First-principles data

At the SevenNet-l3i5+D3(BJ) (machine-learned potential) level, a F substitutional on O (site 4 of 4) in barium strontium hafnium oxide (Ba2SrHf3O9) (Cmmm) (1 out of 18) shows a substitution energy E_sub of 0.33 eV.
According to HSE, scandium gold tin germanide (Sc2Au2SnGe) (P-4m2) has a theoretical largest spacing between adjacent energy levels near the Fermi level of 0.395 eV and a theoretical energy gap between occupied and unoccupied states of 0.395 eV.
At the GGA-PBEsol level, the Rh-Co-Ni compound RhCo3Ni (Imm2) shows a theoretical density of 10.08 g/cm3, a mean NN distance of 2.418 Å, a cell parameter a of 2.529 Å, a unit-cell parameter b of 3.502 Å, a c-axis lattice parameter of 12.59 Å and a mean nearest-neighbour (NN) distance of cobalt for a coordination number of 12 of 2.491 Å.
According to PBE+D3(BJ), a 2D sheet of ordered W0.5Mo0.5Te2 (Pm) (2L) has an electronic DOS in a window of about ±0.2 eV centered on the Fermi energy of 0.226 states/eV per atom.
According to GGA-PBE, Ge3Sn2SiN8 (Pm) has an atomic volume of 13.7 A^3/atom.
At the GGA-PBE level, the (110) facet of SnS2 (tin disulfide) (Pa-3) (4.5-Å-thick slab) shows a γ_surf of -0.12 J/m2.
At the r2SCAN+SOC level, W substituting for Ta in TaNb4N5 (P-6m2) (1 in 4) (remark: doubtful: it includes the strain energy of another functional's geometry) shows a substitution energy E_sub of 1.68 eV.
According to r²SCAN, a neutral vacant Si site (site 6 of 9) in ordered Ge0.1Si0.9 (R3m) (40-atom supercell, Si-rich conditions) (remark: doubtful: it includes the strain energy of another functional's geometry) has an energy of formation of 3.81 eV.
At the GGA-PBEsol level, a neutral vacant Hf site in FeB-type hafnium monosilicide (32-atom supercell, Si-rich conditions) shows an energy of formation of 1.96 eV.
At the GGA-PBEsol level, a neutral vacant F site (site 1 of 5) in yttrium lutetium fluoride (YLu2F9) (P-3m1) (36 atoms per supercell) shows an average outward displacement of the defect's nearest neighbors of -0.057 Å and a displacement d_max of the most displaced host atom of 0.099 Å.
According to rev-vdW-DF2, a 2D sheet of Bi2Sb2SeTe5 (Pm) (layer count 1) has a ΔEf of -0.13 eV atom⁻¹.
At the r²SCAN level, the (100) facet of Ag-Cu-Sn compound Ag2CuSn (Pmn21) (6.9-Å-thick slab) (remark: doubtful: it includes the strain energy of another functional's geometry) shows a γ_surf of 0.73 J/m2.
According to SevenNet-0 (machine-learned potential), Cu2GaAlO4 (Pnnm) has a ΔEf of -1.73 eV atom⁻¹.
At the GGA-PBE level, the (010) facet of ordered Sb2Se0.5Te2.5 (Cm) (4.2-Å-thick slab) shows a γ_surf of 0.13 J/m2.
At the PET-OMAD-S (machine-learned potential) level, the Ti-Cu-Al compound Ti2CuAl (Pmmm) (remark: without LO-TO splitting) shows a top zone-centre optical mode of 332 cm-1.
According to r²SCAN, a Sb substitutional on Mg (site 2 of 2) in ordered Mg0.5Zn0.5O (C2/m) (1 out of 6) has a cell parameter a of 16.07 Å, a unit-cell parameter b of 3.077 Å, a c-axis lattice parameter of 5.290 Å, an average distance from the dopant site to its 6 nearest neighbors of 2.309 Å and a ΔV/V (per-atom volumes) of 7.969 %.
According to LDA, a Cr substitutional on Mo in MoSeTe (P63mc) (25% Cr substitution) (remark: doubtful) has a theoretical energy gap between occupied and unoccupied states of 0.145 eV.
At the GGA-PBE level, a neutral Mg-on-Pb antisite in MgYAuPb (I-4m2) (under -1% of biaxial strain in the (001) plane, 32-atom cell) shows an average outward displacement of the defect's nearest neighbors of -0.007 Å and a displacement d_max of the most displaced host atom of 0.295 Å.
At the GGA-PBEsol level, the (100) surface of Co2GeSi (P21) (8.9 Å film) shows a γ_surf of 1.76 J/m2.
At the GGA-PBE level, the (10-10) surface of NiFe (R-3m) (5.8 Å film) shows a net magnetic moment μ of 1.77 μB per atom.
At the HSE level, neutral Sb on the Te site (3-fold site) in a sheet of Sb2Te3 (antimony telluride) (35 atoms per supercell) (remark: doubtful) shows a work function Φ of 5.34 eV.
According to BLYP, the (110) facet of Fe-Co compound Fe4Co (I4/m) (13.5-Å-thick slab) has an electronic DOS in a window of about ±0.2 eV centered on the Fermi energy of 0.691 states/eV per atom, a spin polarization near EF of -43.31 % and a max. atomic spin moment ms of 3.062 Bohr magnetons.
At the GGA-PBEsol level, the (11-20) facet of Ru-Ni-Cu compound Ru2NiCu (R-3m) (3.9-Å-thick slab) shows a mean NN distance of 2.419 Å, a z_max − z_min of the slab's atomic positions of 2.472 Å and a closest atom–atom distance of 2.341 Å.
At the r2SCAN+rVV10 level, a 2D sheet of SnPS3 (R-3) (2L) shows a me* of 0.73 m_e.
According to GGA-PBEsol, the (110) surface of NaAgO (F-43m) (9.9 Å film) has a mean NN distance of 2.243 Å, a z_max − z_min of the slab's atomic positions of 8.218 Å and a closest atom–atom distance of 2.067 Å.
According to LDA, hafnium tin sulfide (HfSn4S10) (C2/m) (remark: doubtful) has a me* of 0.65 m_e.
According to GGA-PBE, a Si substitutional on P in Al2NP (Cm) ((10-10) biaxial strain ε∥ = -2.25% (ordered-cell indexing), 12.5% Si) has a cell parameter a of 6.180 Å, a unit-cell parameter b of 3.411 Å, a c-axis lattice parameter of 5.664 Å, an average distance from the dopant site to its 4 nearest neighbors of 2.329 Å and a ΔV/V (per-atom volumes) of 0.672 %.
In the lab, Al2O3 (amorphous) shows an electron affinity of 3 eV. According to GGA-PBEsol, the (001) facet of theta-alumina (10.9-Å-thick slab) has an E_vac − E_CBM of 3.85 eV.
According to LDA, the (11-20) surface of SrAgCuSi (R3m) (6.3 Å film) has a γ_surf of 1.04 J/m2.
At the GGA-PBE level, ReMoS2Te2 (Imm2) shows an atomic volume of 22.4 A^3/atom.
In experiments on LiNbO3 (R3c), the electronic permittivity is 4.5 (single crystal, at 1060 nm, square of refractive index at 1.06 um), the refractive index is 2.25 (approximate) and the size of the birefringence is 0.0919 (single crystal, at 600 nm). According to GGA-PBEsol, ilmenite-type lithium niobate (R-3) has a mean high-frequency relative permittivity of 4.504, a long-wavelength index of refraction (isotropic average) of 2.122 and a birefringence Δn (ne − no) of -0.420.
At the HSE06@PBE level, the (010) facet of indium aluminum phosphide (In2AlP3) (Cc) (3.5-Å-thick slab) shows an ionisation energy of 6.01 eV.